{"formula": "amorphous InGaZnO4 (cooled at 3 K/ps)", "case": "In atom (bonded to 6 O; to 5 O without the defect; 3.59 Å from the defect) at interstitial H (charge -1; as a hydroxyl; nearest metals Ga at 2.4 Å, Zn at 2.5 Å, Ga at 2.5 Å, Zn at 2.7 Å and Zn at 2.8 Å)", "xc": "r²SCAN", "remark": "not checked against measurements; a learned potential made the glass; it may ionize in a larger cell; metals trap two of the electrons, and in HSE06 such forms are almost never as stable as charge +1; includes a lasting rearrangement of the glass; without the cell's charged background, about 0.2 eV higher per unit of positive charge; with the core hole its sign may differ", "initial-state In 1s binding-energy shift (relative to its element's mean in the defect-free film) [eV]": 0.12, "initial-state In 1s binding-energy shift (relative to the same atom without the defect) [eV]": -0.38}